Formula, Symmetry, Method, Volume per atom [Å^3/atom]
Ti3NbS8, P-3m1, DFT-LDA, 17.5
TaV3Mn4Co8, Pm-3m, DFT (PBEsol), 11.7
Ba2Sr2Au4AsP3, C2, r2SCAN meta-GGA, 25.0
Ca3Mg2In3, Immm, r2SCAN meta-GGA, 26.4
CaGaAsO, P6_3mc, r2SCAN meta-GGA, 18.9
LaRu2Sb2, Fmmm, PET-OMAD-S (machine-learned potential), 21.4
ordered Ca2Cu3Al0.5In0.5Sn4, I-42m, r2SCAN meta-GGA, 22.0
SrPbHf2O6, Cm, r2SCAN meta-GGA, 15.0